Calculated properties

DFT-r2SCAN run on excess carbon atom in a-TiN, average over structural realizations (remark: not checked against measurements; a site's energy may be too low, if the glass itself settled; a most stable site has a host atom moved to another place, and a lower one may have been missed; leaves out a cell with no converged saddle; a learned potential made the glass) finished: zero-point vibrational energy correction to the activation energy of diffusion = -0.01 eV